extra antimony atom in fluorosilicate glass (SiOF) with F content of 7%, charge state q = 0, arithmetic mean over cells / PBEsol on r2SCAN geometries (remark: not checked against measurements; the glass is a bond-switching model) / barrier to migrate 10 Å from its lowest site: 1.58 eV
additional gallium atom in the amorphous Si4O5N2 matrix, charge state q = 0, arithmetic mean over cells / PBEsol on r2SCAN geometries (remark: not checked against measurements; a learned potential made the glass; charge or spin leaves the guest in some cells; a lower path may be missing) / barrier to migrate 10 Å from its lowest site: 2.71 eV
additional sodium atom in the amorphous Si2N2O matrix, charge state q = +1, arithmetic mean over cells / HSE06 on r2SCAN geometries (remark: not checked against measurements; a learned potential made the glass; the guest binds to a flaw of the glass in some cells) / barrier to migrate 10 Å from its lowest site: 2.45 eV
additional magnesium atom in the amorphous GeO2 matrix, charge state q = +2, arithmetic mean over cells / HSE06 on r2SCAN geometries (remark: not checked against measurements; a learned potential made the glass) / barrier to migrate 10 Å from its lowest site: 1.42 eV